Computed values

1. V_Si plus added H close to the interface between Si3N4 and Si(001), 3.8 Å from interface 1 on the Si side: r2SCAN meta-GGA (remark: one site in one model; the defect moves or rebonds away from this site; includes a wider rearrangement of the stack; a broken-symmetry spin state; not checked against measurements) binding energy (positive if bound) relative to a free H atom (Fermi level at the CBM of Si) 2.37 eV
2. Ga vacancy with added H near the interface of Al2O3 on GaN(0001), 0.8 Å from the Al2O3/Ga-face GaN(0001) interface (interface 1), on the GaN side: r2SCAN meta-GGA (remark: one site in one model; a broken-symmetry spin state; not checked against measurements) binding energy (positive if bound) relative to a free H atom (charge 0 before and after) 4.85 eV
3. O dangling bond (backed by one Si) with added H near the interface of amorphous SiO2 on monolayer MoS2, in the amorphous SiO2, 0.5 Å away from interface 1: HSE06+D3(BJ) (remark: one site in one model; includes a wider rearrangement of the stack; a lower structure may be missing; this method missed its lab check) binding energy (positive if bound) relative to a free H atom (charge 0 before and after) 4.97 eV, binding energy (positive if bound) relative to a free H atom (Fermi level at the VBM of monolayer MoS2) 3.72 eV, binding energy (positive if bound) relative to a free H atom (Fermi level at mid-gap of monolayer MoS2) 4.78 eV
4. H-containing C_Si complex near the SiO2/Si(001) interface (model no. 3), 3.6 Å from interface 1 on the Si side: HISS (remark: one site in one model; not checked against measurements) binding energy (positive if bound) relative to a free H atom (charge 0 before and after) 2.32 eV, binding energy (positive if bound) relative to a free H atom (Fermi level at the VBM of Si) 2.38 eV, binding energy (positive if bound) relative to a free H atom (Fermi level at mid-gap of Si) 2.32 eV, binding energy (positive if bound) relative to a free H atom (Fermi level at the CBM of Si) 2.55 eV
5. substitutional N on an O site with added H near the amorphous HfO2/amorphous In3GaZn2O8 interface, in the amorphous In3GaZn2O8, 2.6 Å away from interface 1: HISS (remark: one site in one model; includes a wider rearrangement of the stack; not checked against measurements) binding energy (positive if bound) relative to a free H atom (charge +2 before and after) 4.56 eV
6. substitutional C on an O site with added H near the amorphous Al2O3/amorphous InGaZnO4 interface, in the amorphous InGaZnO4, 3.5 Å away from interface 2: r2SCAN meta-GGA (remark: one site in one model; includes a wider rearrangement of the stack; an unsure charge correction; the passivant doesn't stay bonded at the defect; not checked against measurements) binding energy (positive if bound) relative to a free H atom (Fermi level at the VBM of amorphous InGaZnO4) 4.01 eV, binding energy (positive if bound) relative to a free H atom (Fermi level at mid-gap of amorphous InGaZnO4) 3.25 eV, binding energy (positive if bound) relative to a free H atom (Fermi level at the CBM of amorphous InGaZnO4) 2.51 eV
7. H-decorated V_N near the interface between SiO2 and the polar GaN surfaces, 1.3 Å from the SiO2/Ga-face GaN(0001) interface (interface 1), on the GaN side: r2SCAN meta-GGA (remark: one site in one model; the defect moves or rebonds away from this site; includes a wider rearrangement of the stack; an unsure charge correction; its depth differs with its charge; not checked against measurements) binding energy (positive if bound) relative to a free H atom (charge +2 before and after) 3.00 eV, binding energy (positive if bound) relative to a free H atom (Fermi level at mid-gap of GaN) 2.08 eV
8. Si vacancy with added H near the interface of SiO2 on Si0.75Ge0.25(001) strained to Si, Si0.75Ge0.25 side of interface 1, d = 3.5 Å: r2SCAN meta-GGA (remark: one site in one model; a nearby site is lower; a lower state of another sort isn't counted; the defect moves or rebonds away from this site; not checked against measurements) binding energy (positive if bound) relative to a free H atom (charge +1 before and after) 3.58 eV, binding energy (positive if bound) relative to a free H atom (Fermi level at the CBM of Si0.75Ge0.25) 3.55 eV
9. O dangling bond (backed by one Ge) with added H near the interface of GeO2 on Ge(111), in the amorphous GeO2, 5.3 Å away from interface 2: HSE06 hybrid DFT (remark: one site in one model; a lower structure may be missing; not checked against measurements) binding energy (positive if bound) relative to a free H atom (charge 0 before and after) 5.41 eV, binding energy (positive if bound) relative to a free H atom (Fermi level at the VBM of Ge) 4.80 eV, binding energy (positive if bound) relative to a free H atom (Fermi level at mid-gap of Ge) 4.47 eV, binding energy (positive if bound) relative to a free H atom (Fermi level at the CBM of Ge) 4.14 eV
10. N on O's site with added H near the interface of amorphous Al2O3 on ZnO(11-20), 2.3 Å into the ZnO from interface 1: HISS (remark: one site in one model; the passivant doesn't stay bonded at the defect; an unsure charge correction; not checked against measurements) binding energy (positive if bound) relative to a free H atom (Fermi level at the VBM of ZnO) 4.27 eV